Na4Zn2SnGeS8 [No. 1] was studied in r2SCAN+rVV10, where its magnetization M equals 0.00 μ_B/atom.